{"formula": "P-3m1 HfS2(0001) on F-43m CuI(110)", "xc": "r2SCAN+rVV10", "work of separation per unit area [J/m^2]": 0.188, "shortest interfacial contact distance [Å]": 2.20, "interfacial dipole [eV]": 0.473}
{"formula": "R-3m SnSb2Te4(0001) on P-3m1 La2O3(0001)", "xc": "r2SCAN+rVV10", "work of separation per unit area [J/m^2]": 0.323, "shortest interfacial contact distance [Å]": 3.24, "interfacial dipole [eV]": 0.0679}
{"formula": "Fd-3m MgSc2S4(110) on Fm-3m LiBr(110), fit 2", "xc": "r2SCAN+rVV10 with HSE06 band edges", "VBO (MgSc2S4 − LiBr) [eV]": 0.411, "CBO (MgSc2S4 − LiBr) [eV]": -3.11}
{"formula": "Co3O4 (110) (Fd-3m)/Bi2Al4O9 (100) (Pbam)", "xc": "r2SCAN+rVV10 with HSE06 band edges", "VBO (Co3O4 − Bi2Al4O9) [eV]": -0.347, "CBO (Co3O4 − Bi2Al4O9) [eV]": -1.01}
{"formula": "TiSe2 (0001) (P-3m1)/InNbO4 (110) (P2/c) stack", "xc": "r2SCAN+rVV10", "remark": "this method failed a lab check: work of separation", "work of separation per unit area [J/m^2]": 0.346}
{"formula": "InOBr/BiITe van der Waals heterostructure", "xc": "r2SCAN+rVV10 with HSE06 band edges", "remark": "this method failed a lab check: barrier for holes", "VBO (BiITe − InOBr) [eV]": 2.14}
{"formula": "TaSe2/1L WS2", "xc": "r2SCAN+rVV10", "ideal work of separation (unrelaxed) [J/m^2]": 0.304, "interfacial spacing [Å]": 3.38, "contact work function [eV]": 5.62, "VL shift on addition of the two-dimensional layer [eV]": -0.125}
{"formula": "P-3m1 ZrS2(0001) on R-3m BaGeF6(11-20)", "xc": "r2SCAN+rVV10", "work of separation per unit area [J/m^2]": 0.211, "shortest interfacial contact distance [Å]": 2.85, "interfacial dipole [eV]": 0.0426}
{"formula": "CuI (110) (F-43m)/Mg2V2O7 (001) (P-1)", "xc": "r2SCAN+rVV10 with HSE06 band edges", "VBO (CuI − Mg2V2O7) [eV]": 3.30, "CBO (CuI − Mg2V2O7) [eV]": 1.64}
{"formula": "Pd2PrSi2(103)", "sg": "I4/mmm, tetragonal", "xc": "r²SCAN", "work function Φ [eV]": 3.88}
{"formula": "CdCN2 (01-12) (R-3m)/ZrO2 (100) (P42/nmc) stack", "xc": "r2SCAN+rVV10", "work of separation per unit area [J/m^2]": 1.71, "shortest interfacial contact distance [Å]": 2.29, "interfacial dipole [eV]": 0.0999}
{"formula": "Th2N2Te (102) (I4/mmm)/CsPbBr3 (010) (Pnma) stack", "xc": "r2SCAN+rVV10", "work of separation per unit area [J/m^2]": 0.951, "shortest interfacial contact distance [Å]": 2.30, "interfacial dipole [eV]": -1.57}
{"formula": "a-SiO2/IrPd interface", "xc": "r²SCAN", "remark": "a learned potential made the glass", "effective gate work function φm,eff [eV]": 4.57, "vacuum work function of the separated metal slab [eV]": 4.69, "work of separation W_sep without relaxation [J/m^2]": 0.409}
{"formula": "MgNi4Ga3", "sg": "R-3m", "xc": "PBEsol", "shear modulus of elasticity [GPa]": 54, "modulus of elasticity [GPa]": 145}
{"formula": "Al2O3 (0001) (R-3c)/Bi2Se3 (0001) (R-3m)", "xc": "r2SCAN+rVV10 with HSE06 band edges", "VBO (Al2O3 − Bi2Se3) [eV]": -1.49, "CBO (Al2O3 − Bi2Se3) [eV]": 6.48}
{"formula": "Mg2Si (111) (Fm-3m)/MoSe2 (0001) (P63/mmc) stack", "xc": "r2SCAN+rVV10", "work of separation per unit area [J/m^2]": 0.489, "shortest interfacial contact distance [Å]": 2.76, "interfacial dipole [eV]": -1.15}
{"formula": "Er (10-10) (P63/mmc)/Bi4Te3 (01-15) (R-3m) stack", "xc": "r2SCAN+rVV10", "remark": "this method failed a lab check: work of separation", "work of separation per unit area [J/m^2]": 2.40}
{"formula": "P42/nmc HfO2(001) on P2/c InTaO4(010)", "xc": "r2SCAN+rVV10 with HSE06 band edges", "VBO (HfO2 − InTaO4) [eV]": 0.221, "CBO (HfO2 − InTaO4) [eV]": 1.17}
{"formula": "PdSb2 (100) (Pa-3)/BN (110) (F-43m) stack", "xc": "r2SCAN+rVV10", "remark": "this method failed a lab check: work of separation", "work of separation per unit area [J/m^2]": 0.361}
{"formula": "KCl (001) (rock salt type) with a Bi (0001) overlayer", "xc": "r2SCAN+rVV10", "remark": "this method failed a lab check: a work of adhesion's change between two substrates", "interface separation energy [J/m^2]": 0.180, "work of adhesion (lesser of the work of separation and twice the metal surface energy) [J/m^2]": 0.175, "contact angle θ [deg]": 116}
{"formula": "As2Te3 (001) (C2/m)/MoO3 (100) (Pnma) stack", "xc": "r2SCAN+rVV10", "work of separation per unit area [J/m^2]": 0.324, "shortest interfacial contact distance [Å]": 2.78, "interfacial dipole [eV]": -2.02}
{"formula": "MnPt (001) (P4/mmm) on Ba2ZrO4 (001) (I4/mmm)", "xc": "r2SCAN+rVV10 with HSE06 band edges", "remark": "this method failed a lab check: a barrier's change between two metals on one substrate", "ΦBn [eV]": 3.27, "ΦBp [eV]": 1.34}
{"formula": "NbGa3 (001) (I4/mmm)/Ca3WO6 (010) (P21/c) stack", "xc": "r2SCAN+rVV10", "shortest interfacial contact distance [Å]": 1.98, "interfacial dipole [eV]": 1.22}
{"formula": "Bi2O2Se (103) (I4/mmm)/InGaZnO4 (11-20) (R3m) stack", "xc": "r2SCAN+rVV10", "work of separation per unit area [J/m^2]": 0.962, "shortest interfacial contact distance [Å]": 1.93, "interfacial dipole [eV]": -0.122}
{"formula": "InGaP2 (110) contacted by W", "xc": "r2SCAN with HSE06 band edges", "remark": "this method failed a lab check: a barrier's change between two contacts on one III–V crystal; this method failed a lab check: a barrier's change between two nitrides or other such compounds on Si or Ge", "ΦBn [eV]": 0.682, "ΦBp [eV]": 1.05}
{"formula": "Ta4Mo3Fe", "sg": "Pmmm", "case": "(112) surface", "xc": "r²SCAN", "work function Φ [eV]": 4.66}
{"formula": "SnO2 (100) (P42/mnm)/GaSe (0001) (P-6m2)", "xc": "r2SCAN+rVV10 with HSE06 band edges", "VBO (SnO2 − GaSe) [eV]": -2.87, "CBO (SnO2 − GaSe) [eV]": -1.79}
{"formula": "MoTi(111)", "sg": "Cmmm, orthorhombic", "xc": "r²SCAN", "work function Φ [eV]": 4.50}
{"formula": "GeH on WSe2", "xc": "r2SCAN+rVV10 with HSE06 band edges", "remark": "this method failed a lab check: barrier for holes", "VBO (WSe2 − GeH) [eV]": -0.124}
{"formula": "interface of β-(InxGa1−x)2O3 (x = 0.125) with β-(AlxGa1−x)2O3 (x = 0.125) on a (001) β-In0.25Ga1.75O3 substrate", "xc": "a dielectric-dependent hybrid + spin-orbit coupling", "CBO (β-Al0.25Ga1.75O3 − β-In0.25Ga1.75O3) [eV]": 0.282, "computed bandgap of β-In0.25Ga1.75O3 [eV]": 4.74, "computed bandgap of β-Al0.25Ga1.75O3 [eV]": 4.96}
{"formula": "Pbcn CaNb2O6(100) on P-4m2 AlGaAs2(112) [zincblende (110)]", "xc": "r2SCAN+rVV10 with HSE06 band edges", "VBO (CaNb2O6 − AlGaAs2) [eV]": -1.77, "CBO (CaNb2O6 − AlGaAs2) [eV]": 1.77}
{"formula": "Fm-3m RbF(100) on Fm-3m TbN(100)", "xc": "r2SCAN+rVV10", "work of separation per unit area [J/m^2]": 0.361, "shortest interfacial contact distance [Å]": 2.44, "interfacial dipole [eV]": -2.19}